Relaxed structures from a DFT study of Cr on Ge's site at the 30° Shockley partial in Ge (Fd-3m)

They can include metastable forms and reference structures, such as a clean host or a free molecule. Learned potentials proposed many of the starting structures, and made any amorphous part.

The defect in the dipole's cell (CrGe575, charge -2, net moment 4 μB), relaxed in r2SCAN:
576
Lattice="21.4749 -19.7064 0.976 20.3655 19.7064 -0.8394 0 0 16.0607" pbc="T T T"
Ge 12.506 6.937 -0.279
Ge 12.513 9.419 -0.323
Ge 28.771 10.245 -0.293
Ge 17.224 6.143 -0.157
Ge 26.492 6.962 -0.198
Ge 26.469 9.41 -0.204
Ge 14.853 10.235 -0.208
Ge 14.878 12.705 -0.186
Ge 17.279 3.684 -0.089
Ge 24.245 3.682 -0.08
Ge 24.187 6.136 -0.137
Ge 19.546 6.957 -0.132
Ge 19.524 9.416 -0.147
Ge 21.844 10.234 -0.148
Ge 21.852 12.693 -0.118
Ge 17.218 13.517 -0.123
Ge 24.167 13.514 -0.148
Ge 24.205 15.971 -0.081
Ge 21.942 2.859 -0.048
Ge 17.28 15.979 -0.049
Ge 19.62 16.808 -0.025
Ge 19.748 -0.417 0.093
Ge 26.68 -0.407 0.11
Ge 15.199 0.402 0.077
Ge 22.047 0.402 0.071
Ge 19.892 -2.873 0.199
Ge 12.934 -0.432 0.155
Ge 12.971 -2.904 0.286
Ge 26.888 -2.861 0.284
Ge 29.331 -6.953 0.447
Ge 10.747 -6.307 0.453
Ge 10.742 -3.9 0.456
Ge 31.689 -3.694 0.544
Ge 8.41 -7.029 0.576
Ge 31.683 -6.155 0.594
Ge 6.143 -2.896 0.697
Ge 34.035 -2.863 0.894
Ge 6.205 -0.41 0.874
Ge 3.95 0.429 0.969
Ge 41.289 -0.425 1.099
Ge 39.001 0.412 1.151
Ge 4.231 2.888 1.198
Ge 34.224 -0.398 1.309
Ge 6.6 3.688 1.281
Ge 6.646 6.155 1.372
Ge 34.541 3.75 1.468
Ge 34.571 6.19 1.519
Ge 8.996 6.939 1.589
Ge 29.953 6.985 1.641
Ge 32.234 2.972 1.673
Ge 29.941 9.428 1.678
Ge 11.356 10.241 1.674
Ge 9.601 -0.656 1.791
Ge 11.434 2.809 1.757
Ge 13.754 3.668 1.838
Ge 27.708 3.689 1.831
Ge 13.711 6.134 1.757
Ge 27.657 6.143 1.797
Ge 16.04 6.957 1.834
Ge 16.028 9.42 1.813
Ge 25.312 10.229 1.812
Ge 25.312 12.678 1.839
Ge 18.456 2.86 1.944
Ge 25.409 2.865 1.935
Ge 20.768 3.679 1.947
Ge 20.711 6.135 1.886
Ge 23.024 6.955 1.87
Ge 23 9.409 1.856
Ge 18.357 10.237 1.857
Ge 18.374 12.699 1.887
Ge 20.701 13.518 1.9
Ge 30.018 -0.404 2.005
Ge 20.754 15.977 1.973
Ge 23.076 16.81 1.951
Ge 16.286 -0.423 2.138
Ge 23.211 -0.418 2.096
Ge 11.748 0.381 2.135
Ge 18.584 0.405 2.098
Ge 25.491 0.409 2.071
Ge 18.755 -16.821 2.175
Ge 21.078 -15.988 2.161
Ge 21.133 -13.529 2.24
Ge 21.069 -3.693 2.22
Ge 16.422 -2.88 2.229
Ge 23.38 -2.873 2.228
Ge 16.514 -12.698 2.292
Ge 23.46 -12.708 2.262
Ge 16.52 -10.247 2.324
Ge 23.48 -10.247 2.298
Ge 18.831 -9.425 2.289
Ge 18.812 -6.97 2.281
Ge 25.801 -6.966 2.335
Ge 14.171 -6.172 2.343
Ge 21.124 -6.15 2.274
Ge 14.13 -3.716 2.291
Ge 28.086 -3.676 2.34
Ge 32.189 0.617 2.33
Ge 11.892 -9.472 2.443
Ge 25.809 -9.43 2.352
Ge 28.129 -6.142 2.424
Ge 9.583 -3.013 2.43
Ge 30.413 -2.821 2.431
Ge 30.493 -10.282 2.526
Ge 11.881 -7.031 2.473
Ge 32.855 -6.992 2.619
Ge 7.255 -6.219 2.603
Ge 7.278 -3.78 2.65
Ge 35.196 -6.173 2.795
Ge 7.581 0.375 2.798
Ge 35.245 -3.703 2.875
Ge 37.61 -2.901 2.948
Ge 2.834 -0.424 2.968
Ge 0.551 0.417 3.023
Ge 37.88 -0.438 3.151
Ge 35.614 0.391 3.228
Ge 7.801 2.823 3.271
Ge 35.685 2.877 3.421
Ge 33.42 7 3.548
Ge 10.176 6.079 3.634
Ge 10.172 3.582 3.691
Ge 31.088 3.868 3.654
Ge 31.082 6.276 3.668
Ge 12.515 6.927 3.744
Ge 12.52 9.406 3.706
Ge 28.786 10.231 3.715
Ge 28.855 2.877 3.846
Ge 26.5 6.969 3.81
Ge 26.473 9.419 3.808
Ge 14.854 10.235 3.812
Ge 14.877 12.708 3.839
Ge 14.948 2.85 3.891
Ge 17.269 3.676 3.93
Ge 24.246 3.686 3.935
Ge 17.216 6.137 3.86
Ge 24.193 6.141 3.877
Ge 19.539 6.955 3.884
Ge 19.523 9.415 3.866
Ge 21.843 10.236 3.866
Ge 21.859 12.695 3.894
Ge 17.216 13.516 3.901
Ge 24.177 13.52 3.862
Ge 24.226 15.977 3.927
Ge 28.903 0.402 4.017
Ge 21.944 2.862 3.968
Ge 17.273 15.978 3.98
Ge 19.609 16.808 3.997
Ge 19.775 -0.416 4.107
Ge 26.629 -0.411 4.107
Ge 15.073 0.398 4.127
Ge 22.064 0.406 4.092
Ge 22.217 -16.817 4.16
Ge 17.624 -15.987 4.208
Ge 24.557 -15.986 4.19
Ge 17.595 -3.699 4.238
Ge 19.896 -2.872 4.215
Ge 12.766 -0.459 4.234
Ge 17.664 -13.529 4.28
Ge 24.618 -13.524 4.273
Ge 19.98 -12.705 4.258
Ge 26.958 -12.712 4.345
Ge 19.991 -10.246 4.294
Ge 15.362 -9.429 4.342
Ge 22.311 -9.426 4.302
Ge 15.344 -6.978 4.339
Ge 22.294 -6.967 4.293
Ge 17.649 -6.154 4.29
Ge 24.616 -6.151 4.326
Ge 24.562 -3.692 4.263
Ge 12.973 -2.907 4.309
Ge 26.878 -2.861 4.309
Ge 13.063 -10.274 4.42
Ge 26.987 -10.241 4.375
Ge 29.327 -9.428 4.503
Ge 29.336 -6.944 4.459
Ge 10.7 -6.178 4.477
Ge 10.684 -3.715 4.488
Ge 31.678 -3.598 4.508
Ge 8.406 -7.027 4.59
Ge 31.677 -6.095 4.565
Ge 6.187 -2.925 4.703
Ge 6.405 -0.459 4.818
Ge 34.076 -2.861 4.879
Ge 4.105 0.409 4.931
Ge 32.296 0.627 4.904
Ge 34.445 -0.421 5.222
Ge 41.234 -0.425 5.153
Ge 38.949 0.413 5.215
Ge 4.255 2.879 5.201
Ge 6.616 3.682 5.276
Ge 6.657 6.153 5.377
Ge 34.578 3.769 5.453
Ge 34.585 6.206 5.531
Ge 32.281 2.985 5.566
Ge 9.003 6.943 5.599
Ge 29.945 7.019 5.713
Ge 29.938 9.453 5.721
Ge 11.347 10.276 5.675
Ge 11.403 2.79 5.789
Ge 13.703 6.115 5.781
Ge 27.652 6.158 5.814
Ge 16.028 9.413 5.829
Ge 25.306 10.237 5.821
Ge 30.259 -0.358 5.946
Ge 13.738 3.645 5.862
Ge 27.701 3.703 5.851
Ge 20.711 6.139 5.898
Ge 16.034 6.947 5.852
Ge 23.023 6.958 5.882
Ge 22.998 9.412 5.87
Ge 18.359 10.23 5.872
Ge 18.382 12.692 5.9
Ge 25.304 12.682 5.857
Ge 20.708 13.517 5.912
Ge 18.458 2.862 5.957
Ge 25.408 2.868 5.952
Ge 20.767 3.682 5.961
Ge 20.766 15.976 5.981
Ge 23.09 16.81 5.958
Ge 16.317 -0.424 6.109
Ge 23.219 -0.415 6.125
Ge 18.603 0.408 6.09
Ge 25.509 0.412 6.108
Ge 18.751 -16.818 6.199
Ge 21.076 -15.983 6.184
Ge 21.07 -3.689 6.239
Ge 16.428 -2.88 6.238
Ge 21.132 -13.524 6.259
Ge 16.526 -12.688 6.303
Ge 23.459 -12.699 6.281
Ge 16.525 -10.238 6.34
Ge 23.483 -10.236 6.315
Ge 18.836 -9.419 6.307
Ge 18.814 -6.965 6.301
Ge 21.126 -6.145 6.294
Ge 14.137 -3.717 6.314
Ge 23.381 -2.869 6.251
Ge 11.574 0.354 6.259
Ge 11.894 -9.468 6.432
Ge 25.815 -9.418 6.37
Ge 11.886 -7.031 6.436
Ge 25.812 -6.951 6.351
Ge 14.178 -6.171 6.352
Ge 28.145 -6.122 6.437
Ge 28.107 -3.649 6.359
Ge 30.445 -2.793 6.441
Ge 30.495 -10.276 6.541
Ge 32.834 -6.94 6.621
Ge 7.248 -6.226 6.624
Ge 9.55 -3.001 6.579
Ge 7.256 -3.789 6.698
Ge 35.185 -6.16 6.814
Ge 35.225 -3.69 6.906
Ge 2.908 -0.422 6.922
Ge 7.392 0.413 6.924
Ge 37.589 -2.889 6.97
Ge 0.626 0.419 6.987
Ge 37.766 -0.418 7.208
Ge 9.528 -0.649 7.257
Ge 35.472 0.446 7.306
Ge 7.763 2.847 7.305
Ge 35.656 2.915 7.448
Ge 31.147 3.717 7.649
Ge 33.428 7.01 7.564
Ge 10.153 3.591 7.713
Ge 10.166 6.086 7.653
Ge 31.129 6.173 7.67
Ge 12.513 9.423 7.709
Ge 28.77 10.252 7.738
Ge 12.506 6.938 7.752
Ge 26.483 6.986 7.816
Ge 26.464 9.428 7.815
Ge 14.854 10.235 7.822
Ge 14.88 12.705 7.847
Ge 14.964 2.849 7.905
Ge 28.86 2.9 7.855
Ge 17.277 3.685 7.944
Ge 17.224 6.143 7.875
Ge 24.184 6.142 7.891
Ge 19.545 6.959 7.901
Ge 19.525 9.417 7.885
Ge 21.845 10.236 7.884
Ge 21.852 12.695 7.915
Ge 17.221 13.516 7.906
Ge 24.168 13.516 7.884
Ge 29.08 0.452 7.969
Ge 21.938 2.861 7.98
Ge 24.239 3.687 7.951
Ge 17.284 15.978 7.983
Ge 24.206 15.973 7.951
Ge 19.625 16.809 8.003
Ge 19.748 -0.415 8.129
Ge 26.769 -0.392 8.084
Ge 15.195 0.4 8.113
Ge 22.047 0.406 8.113
Ge 22.235 -16.814 8.168
Ge 17.613 -15.983 8.228
Ge 24.573 -15.985 8.194
Ge 19.897 -2.87 8.236
Ge 12.931 -0.432 8.188
Ge 17.661 -13.524 8.299
Ge 24.627 -13.523 8.282
Ge 19.979 -12.701 8.276
Ge 19.997 -10.241 8.31
Ge 22.317 -9.418 8.32
Ge 22.307 -6.958 8.308
Ge 17.643 -6.149 8.308
Ge 24.63 -6.137 8.344
Ge 17.593 -3.693 8.257
Ge 24.582 -3.675 8.28
Ge 12.97 -2.903 8.318
Ge 26.906 -2.846 8.333
Ge 26.967 -12.715 8.355
Ge 13.05 -10.25 8.436
Ge 26.991 -10.241 8.389
Ge 15.361 -9.429 8.359
Ge 15.337 -6.979 8.357
Ge 29.328 -9.42 8.518
Ge 29.334 -6.932 8.482
Ge 10.748 -6.305 8.484
Ge 10.741 -3.899 8.486
Ge 8.41 -7.025 8.607
Ge 31.668 -6.069 8.59
Ge 31.66 -3.565 8.558
Ge 6.143 -2.896 8.729
Ge 34.05 -2.832 8.91
Ge 6.202 -0.41 8.905
Ge 3.947 0.43 9.001
Ge 41.316 -0.425 9.119
Ge 39.04 0.417 9.168
Ge 4.232 2.889 9.229
Ge 34.305 -0.38 9.311
Ge 6.601 3.691 9.312
Ge 6.648 6.16 9.403
Ge 34.563 3.772 9.5
Ge 34.587 6.209 9.551
Ge 8.997 6.948 9.619
Ge 32.253 3.025 9.695
Ge 29.958 7.008 9.689
Ge 29.944 9.445 9.714
Ge 11.349 10.278 9.686
Ge 9.598 -0.656 9.824
Ge 11.433 2.809 9.789
Ge 27.689 3.756 9.845
Ge 13.711 6.135 9.786
Ge 27.65 6.191 9.805
Ge 16.027 9.423 9.845
Ge 25.313 10.228 9.844
Ge 13.754 3.669 9.869
Ge 20.712 6.136 9.917
Ge 16.04 6.959 9.866
Ge 23.025 6.956 9.902
Ge 23.001 9.41 9.887
Ge 18.357 10.238 9.888
Ge 18.372 12.7 9.919
Ge 25.312 12.678 9.871
Ge 20.7 13.519 9.932
Ge 18.458 2.861 9.975
Ge 25.418 2.871 9.953
Ge 20.771 3.68 9.979
Ge 20.753 15.979 10.005
Ge 23.076 16.809 9.984
Ge 23.272 -0.404 10.108
Ge 30.087 -0.318 10.085
Ge 18.585 0.406 10.131
Ge 25.579 0.415 10.091
Ge 18.765 -16.816 10.206
Ge 21.086 -15.983 10.191
Ge 16.287 -0.422 10.171
Ge 11.746 0.381 10.168
Ge 21.139 -13.524 10.271
Ge 16.526 -12.684 10.323
Ge 23.465 -12.701 10.293
Ge 23.487 -10.237 10.33
Ge 18.84 -9.415 10.321
Ge 18.822 -6.96 10.312
Ge 21.135 -6.138 10.308
Ge 14.131 -3.713 10.323
Ge 21.088 -3.681 10.254
Ge 16.424 -2.878 10.261
Ge 23.404 -2.859 10.272
Ge 32.292 0.667 10.257
Ge 16.529 -10.235 10.355
Ge 25.816 -9.416 10.384
Ge 25.814 -6.949 10.371
Ge 14.174 -6.167 10.374
Ge 28.113 -3.643 10.393
Ge 11.896 -9.463 10.477
Ge 11.883 -7.025 10.504
Ge 28.142 -6.116 10.463
Ge 9.582 -3.013 10.461
Ge 30.427 -2.755 10.507
Ge 30.494 -10.27 10.557
Ge 32.839 -6.94 10.634
Ge 7.255 -6.22 10.636
Ge 7.278 -3.781 10.682
Ge 35.192 -6.159 10.817
Ge 7.577 0.375 10.83
Ge 35.237 -3.693 10.908
Ge 37.61 -2.896 10.971
Ge 2.831 -0.424 11.003
Ge 0.547 0.417 11.059
Ge 37.932 -0.44 11.161
Ge 35.687 0.395 11.236
Ge 7.8 2.824 11.301
Ge 35.691 2.876 11.454
Ge 33.429 7.009 11.581
Ge 10.171 3.585 11.72
Ge 31.095 3.869 11.696
Ge 10.175 6.083 11.662
Ge 31.099 6.273 11.703
Ge 12.514 9.423 11.723
Ge 28.832 2.957 11.827
Ge 12.511 6.939 11.765
Ge 26.505 6.967 11.847
Ge 26.475 9.416 11.84
Ge 14.85 10.244 11.839
Ge 28.788 10.23 11.755
Ge 14.949 2.851 11.921
Ge 17.217 6.138 11.89
Ge 24.198 6.137 11.905
Ge 19.54 6.955 11.915
Ge 19.523 9.415 11.898
Ge 21.844 10.235 11.898
Ge 14.867 12.717 11.868
Ge 21.858 12.695 11.926
Ge 17.21 13.52 11.931
Ge 24.177 13.516 11.896
Ge 21.953 2.862 11.994
Ge 17.271 3.677 11.96
Ge 24.257 3.682 11.966
Ge 17.264 15.982 12.01
Ge 24.225 15.975 11.961
Ge 19.603 16.809 12.028
Ge 19.797 -0.413 12.127
Ge 26.754 -0.348 12.136
Ge 22.094 0.407 12.106
Ge 29.021 0.557 12.124
Ge 22.217 -16.816 12.193
Ge 17.625 -15.982 12.237
Ge 24.557 -15.984 12.221
Ge 19.903 -2.868 12.245
Ge 15.073 0.399 12.158
Ge 17.67 -13.525 12.311
Ge 24.62 -13.522 12.304
Ge 19.985 -12.699 12.289
Ge 19.999 -10.238 12.325
Ge 22.319 -9.415 12.334
Ge 22.311 -6.953 12.324
Ge 17.654 -6.15 12.32
Ge 17.6 -3.696 12.268
Ge 24.614 -3.661 12.304
Ge 12.972 -2.906 12.34
Ge 12.766 -0.458 12.265
Ge 26.959 -12.707 12.376
Ge 26.991 -10.236 12.406
Ge 15.367 -9.423 12.373
Ge 15.349 -6.974 12.369
Ge 24.635 -6.127 12.363
Ge 26.938 -2.81 12.376
Ge 13.07 -10.268 12.451
Ge 29.328 -9.415 12.535
Ge 29.346 -6.927 12.499
Ge 10.7 -6.178 12.51
Ge 10.684 -3.715 12.519
Ge 8.407 -7.028 12.625
Ge 31.679 -6.053 12.597
Ge 31.659 -3.546 12.626
Ge 6.185 -2.926 12.735
Ge 32.301 0.493 12.746
Ge 34.08 -2.837 12.907
Ge 6.4 -0.459 12.851
Ge 4.099 0.409 12.966
Ge 34.484 -0.397 13.197
Ge 41.224 -0.424 13.193
Ge 4.253 2.879 13.232
Ge 38.935 0.411 13.257
Ge 6.614 3.681 13.306
Ge 6.656 6.152 13.407
Ge 34.54 3.742 13.478
Ge 32.271 2.849 13.561
Ge 34.579 6.183 13.56
Ge 9.002 6.943 13.628
Ge 29.952 6.999 13.75
Ge 11.348 10.274 13.701
Ge 11.403 2.792 13.818
Ge 13.7 6.122 13.805
Ge 29.942 9.437 13.756
Ge 13.737 3.651 13.889
Ge 27.713 3.697 13.892
Ge 20.715 6.136 13.928
Ge 27.656 6.147 13.854
Ge 16.033 6.95 13.88
Ge 23.028 6.953 13.912
Ge 16.025 9.416 13.856
Ge 23 9.407 13.901
Ge 18.357 10.232 13.902
Ge 25.311 10.225 13.859
Ge 18.377 12.694 13.93
Ge 25.306 12.673 13.891
Ge 20.704 13.517 13.942
Cr 30.358 -0.321 14.019
Ge 18.464 2.862 13.986
Ge 25.418 2.864 13.983
Ge 20.775 3.679 13.989
Ge 20.761 15.977 14.011
Ge 23.086 16.809 13.989
Ge 16.325 -0.423 14.134
Ge 23.237 -0.411 14.144
Ge 18.614 0.407 14.111
Ge 25.531 0.406 14.124
Ge 18.745 -16.82 14.23
Ge 21.071 -15.985 14.215
Ge 21.131 -13.525 14.29
Ge 16.518 -12.697 14.333
Ge 23.457 -12.699 14.311
Ge 23.486 -10.236 14.345
Ge 18.834 -9.422 14.337
Ge 18.814 -6.967 14.33
Ge 21.127 -6.145 14.323
Ge 14.137 -3.718 14.344
Ge 21.076 -3.688 14.266
Ge 16.428 -2.88 14.266
Ge 23.387 -2.867 14.277
Ge 11.574 0.355 14.288
Ge 16.523 -10.245 14.369
Ge 25.816 -9.414 14.4
Ge 25.825 -6.946 14.384
Ge 14.178 -6.173 14.382
Ge 28.208 -3.615 14.416
Ge 11.894 -9.472 14.463
Ge 11.887 -7.035 14.467
Ge 28.152 -6.095 14.473
Ge 30.494 -10.277 14.568
Ge 32.831 -6.949 14.644
Ge 9.55 -3.002 14.61
Ge 30.546 -2.708 14.639
Ge 7.248 -6.227 14.657
Ge 7.255 -3.79 14.73
Ge 35.177 -6.155 14.848
Ge 35.217 -3.683 14.932
Ge 37.578 -2.889 15.003
Ge 2.898 -0.422 14.959
Ge 0.612 0.417 15.028
Ge 7.393 0.413 14.954
Ge 9.53 -0.649 15.286
Ge 37.723 -0.417 15.251
Ge 35.414 0.438 15.34
Ge 7.763 2.847 15.334
Ge 35.636 2.905 15.473
Ge 33.413 6.984 15.589
Ge 10.152 3.591 15.742
Ge 31.126 3.619 15.654
Ge 10.166 6.085 15.681
Ge 31.126 6.099 15.696
Ge 28.968 0.32 15.941
Ge 28.836 2.794 15.893
Ge 14.964 2.851 15.932
Ge 22.23 -16.817 16.2
Ge 24.568 -15.989 16.225
Ge 17.598 -15.992 16.258
Ge 17.653 -13.533 16.328
Ge 24.623 -13.528 16.311
Ge 19.972 -12.708 16.306
Ge 19.991 -10.249 16.34
Ge 22.311 -9.427 16.349
Ge 22.299 -6.969 16.337
Ge 17.638 -6.155 16.336
Ge 17.589 -3.697 16.284
Ge 24.574 -3.693 16.305
Ge 26.963 -12.722 16.385
Ge 26.987 -10.251 16.418
Ge 15.353 -9.441 16.388
Ge 15.332 -6.988 16.387
Ge 24.619 -6.15 16.369
Ge 13.043 -10.27 16.466
Ge 29.322 -9.434 16.548
